DFT results

formula & case & functional & remark & stable charge across the gap of Si0.75Ge0.25 [e] \\
\hline
Si dangling bond (backed by three Si) with added CH3 near the interface of SiO2 on Si0.75Ge0.25(001) strained to Si & within Si0.75Ge0.25, 0.8 Å from interface no. 2 & HISS & one site in one model; shallow levels aren't counted; a lower structure may be missing; its depth differs with its charge & 0.00 \\